TaAuAl (P4/nmm, #129), (001) slab, 8.7 Å thick film | r²SCAN+SOC | calculated band-gap energy: 0.00 eV